- triclinic ZnCd$_4$S$_4$Se (No. 1), uniaxially strained by -0.5% along [010]: HSE06 cell volume per atom 24.9 Å³/atom
- Fe2PtNi3 (P4/mmm), -2.4% biaxial strain in the (001) plane: r2SCAN DOS near E$_F$ (about ±0.2 eV) 0.847 states/eV per atom, spin polarization P close to the Fermi level -59.26 %, largest single-site spin moment (m$_{max}$) 2.900 μ_B
- SrCaMg4Al4N8 (P1), +0.75% biaxial strain in the (001) plane: vdW-DF2 E$_{strain}$ 1.048 meV/atom, avg. in-plane stress (+ = tension) 1.843 GPa
- trigonal Y$_3$Zn$_2$Ga (No. 164), biaxially strained by +2.4% in the (0001) plane, cell otherwise fixed: r2SCAN+SOC DOS near E$_F$ (about ±0.2 eV) 0.734 states/eV per atom, E$_{strain}$ 13.32 meV/atom, avg. in-plane stress (+ = tension) 3.708 GPa